First-principles data

Formula	Case	Method	Remark	Bader charge of the reacting Ti atom at the transition state [e]	Bader charge of the reacting C atom at the transition state [e]	Bader charge of the reacting H atom at the transition state [e]
bare TiN(100)	reaction Mo(C6H6)2 → C12H11Mo* + H* (by C-H scission, on the surface's metal atoms) at a full inhibitor layer of aniline (bound by aniline → C6H6N* + ½ H2; 4.5 per nm²), less one molecule per cell,, 1.78 nm² cell	r2SCAN+rVV10	other bonds change too	1.91	-0.44	0.42